We ran PBEsol on the osmium dioxide(0 0 1) surface in P4<sub>2</sub>/mnm (11.2 Å slab) and found that its surface formation energy is 2.29 J m-2. We ran PBEsol+D3(BJ) on the AuAg(11-20) surface in P-6m2 (5.8 Å slab) (remark: doubtful: it includes the strain energy of another functional's geometry) and found that its surface formation energy is 1.81 J m-2. We ran PET-MAD-S 1.6 (machine-learned potential) on the Sn<sub>2</sub>CGe(11-20) surface in P3m1 (5.9 Å slab) and found that its surface formation energy is 0.53 J m-2. We ran PBEsol on the PdTeSe(11-20) surface in P3m1 (9.8 Å slab) and found that its surface formation energy is 0.77 J m-2. When the (010) surface of Pb3Se2Te in C2/c (13.2 Å film) is calculated with PBEsol, the surface formation energy is 0.35 J m-2. When the ordered Cd<sub>0.6</sub>Zn<sub>0.4</sub>S(0 1 0) surface in Cm (6.0 Å slab) is calculated with PBEsol (remark: doubtful: it includes the strain energy of another functional's geometry), the surface formation energy is 0.56 J m-2. We ran LDA on the (110) surface of IrSn2 in Fm-3m (11.2 Å film) (remark: doubtful: it includes the strain energy of another functional's geometry) and found that its surface formation energy is 1.19 J m-2. When the (110) surface of ScInN2 in P4/mmm (9.2 Å film) is calculated with PET-OMat-S (machine-learned potential), the surface formation energy is 0.86 J m-2. When the ordered Mg<sub>0.5</sub>Zn<sub>0.5</sub>O(1 1 0) surface in P4/mmm (10.6 Å slab) is calculated with PBE+D3(BJ) (remark: doubtful: it includes the strain energy of another functional's geometry), the surface formation energy is 1.12 J m-2. When the Fe<sub>2</sub>Co<sub>4</sub>Ni(1 0 0) surface in C2/m (14.9 Å slab) is calculated with PBEsol, the surface formation energy is 2.97 J m-2. When the magnesium telluride(0 0 1) surface in Fm-3m (9.0 Å slab) is calculated with PBE, the surface formation energy is 0.26 J m-2. When Zr (α (hcp), P63/mmc) is measured, the mean surface energy is 1.9 J/m². We ran r2SCAN on the (0001) surface of α-Zr in P63/mmc (10.3 Å film) (remark: doubtful: it includes the strain energy of another functional's geometry) and found that its surface formation energy is 1.78 J m-2. We ran WC on the Li<sub>2</sub>BaGa<sub>2</sub>(1 0 0) surface in I4/mmm (7.4 Å slab) (remark: doubtful: it includes the strain energy of another functional's geometry) and found that its surface formation energy is 0.78 J m-2. When the ordered In<sub>0.5</sub>Al<sub>0.5</sub>P<sub>0.25</sub>As<sub>0.75</sub>(0 1 0) surface in Cm (6.1 Å slab) is calculated with PET-MAD-S 1.6 (machine-learned potential), the surface formation energy is 0.72 J m-2. When the zirconium silicate(1 1 0) surface in F-43m (5.8 Å slab) is calculated with PBE (remark: doubtful: it includes the strain energy of another functional's geometry), the surface formation energy is 1.35 J m-2. As measured, Ag (Fm-3m) has a mean surface energy of 1.14 J/m² (crystal-vapor). We ran LDA on the (0001) surface of hcp Ag in P63/mmc (4.7 Å film) and found that its surface formation energy is 1.17 J m-2. Experimentally, LiF (Fm-3m) has a surface energy of 0.34 J/m² (single crystal). We ran rSCAN on the (001) surface of LiF in Fm-3m (16.0 Å film) (remark: doubtful: it includes the strain energy of another functional's geometry) and found that its surface formation energy is 0.46 J m-2. When the NbNO(1 1 0) surface in I4<sub>1</sub>md (7.0 Å slab) is calculated with PBEsol (remark: doubtful: it includes the strain energy of another functional's geometry), the surface formation energy is 1.48 J m-2. We ran TPSS on the ordered Mg<sub>0.25</sub>Zn<sub>0.75</sub>S<sub>0.5</sub>Se<sub>0.5</sub>(11-20) surface in P3m1 (9.8 Å slab) (remark: doubtful: it includes the strain energy of another functional's geometry) and found that its surface formation energy is 0.28 J m-2. When the (0 0 1) surface plane of bridgmanite (magnesium metasilicate) (7.1 Å slab) is calculated with LDA, the surface formation energy is 1.79 J m-2. We ran PET-OMAD-S (machine-learned potential) on the (010) surface of PtPdSi2 in Pmc21 (6.1 Å film) and found that its surface formation energy is 2.12 J m-2. We ran PBEsol on the (001) surface of KF in Fm-3m (16.0 Å film) and found that its surface formation energy is 0.19 J m-2. When the NiAs-type PtSn(10-10) surface in P6<sub>3</sub>/mmc (10.7 Å slab) is calculated with PET-OMat-S (machine-learned potential), the surface formation energy is 0.77 J m-2. When the ZrTaN<sub>2</sub>(10-10) surface in P-3m1 (10.4 Å slab) is calculated with PBEsol, the surface formation energy is 1.88 J m-2.